Computed values

1. Ca2IrInN (P4/mmm): hybrid DFT (HSE06) density of states within about 0.4 eV of the Fermi level 0.373 states/eV per atom
2. MgIr2In(110) slab (No. 225), thickness t = 6.7 Å: DFT-PBEsol density of states within about 0.2 eV of the Fermi level 0.793 states/eV per atom
3. Na2PdH6 (Fm-3m): hybrid DFT (HSE06) mean electron mass 0.42 electron masses
4. Cu2ZnGeTe4 (I-42m), Co substituting for Zn, 1 in 4: DFT (r2SCAN) (remark: doubtful: the moment doesn't fit the electron count, so bands are partly filled on this k-mesh) net spin moment of the cell 2.853 μB, largest spin moment on one atom 2.211 μB
5. SrV2P4O14 (No. 2), Sb_{P} defect (site 1 of 2), 1/8 substitution: DFT-PBEsol net spin moment of the cell 8 μB, largest spin moment on one atom 1.666 μB
6. KVCl6 (No. 216): r2SCAN+D3(BJ)-ATM energy of formation -1.50 eV per atom
7. MgScHf, (100) thin film, ≈8 Å thick, Mg → Zn substitution at the outermost Mg sites: DFT (r2SCAN) density of states within about 0.2 eV of the Fermi level 1.133 states/eV per atom
8. Sc3PtZn3Si2 (P31m), neutral Sc vacancy, 27-atom cell: r2SCAN+SOC density of states within about 0.4 eV of the Fermi level 0.405 states/eV per atom